At the LDA level, the Sn(As) defect (site 2 of 6) in monoclinic In6AlAs6Sb in Cm, monoclinic (1/18 substitution) (remark: doubtful: it includes the strain energy of another functional's geometry) shows a substitution energy of 1.19 eV.
According to r²SCAN+SOC, Cu3Au-type TiPt3 (311) (slab thickness = 5.9 Å) has a computed band gap of 0.00 eV.
At the PET-OMat-S (machine-learned potential) level, the V(In) (q = 0) defect (site 1 of 3) in tetragonal PtIn6 in P4/mmm, tetragonal (28-atom cell, Pt-rich growth conditions) (remark: doubtful: it relaxed to a cell whose proportions differ from the given one's by over 8%) shows a formation energy of -0.24 eV.
According to rVV10, the V(Nb) (q = 0) defect (site 1 of 2) in α-niobium dioxide (48-atom cell, Nb-rich growth conditions) (remark: doubtful: it includes the strain energy of another functional's geometry) has a formation energy of 2.91 eV.